DFT results

WMo$_3$Te$_5$Se$_3$ [Pm, #6]; LDA (remark: doubtful); CBM effective mass: 0.58 m₀
Nb$_3$B$_2$ [P4/mbm, #127], Cr incorporated on the Nb sublattice (6-fold site), 1 in 18; PBEsol; N(E) within ~0.4 eV of E$_F$: 0.328 states/eV per atom
Ag$_2$ZnSiSe$_4$ [I$\bar{4}$, #82], (100) facet, 15.0 Å film; optB88-vdW; calculated smallest direct gap: 1.187 eV
InGaSeTe [R3m, #160], two-dimensional (2D) nanosheet, 1 layer; r²SCAN+rVV10 (remark: doubtful); CBM depth below vacuum: 4.4 eV
TaWS4 [P-6m2]; r²SCAN+D3(BJ); cell parameter a: 3.247 Å; length of lattice vector c: 12.30 Å
ZrTiO$_4$ (zirconium titanate) [I4$_1$/a, #88], neutral vacant Zr site, 24-atom cell; PBEsol; average nearest-neighbor outward relaxation at the defect site: 0.230 Å; max. displacement of host atoms: 0.402 Å
Ba2YNbO6 [Fm-3m], (110) surface, 5.9 Å film; r2SCAN; CBM depth below vacuum: 2.4 eV
SiO$_2$ (silica), thin (001)-oriented layer, about 9 Å thick, with Se for the outermost O; PBEsol; CBM depth below vacuum: 4.1 eV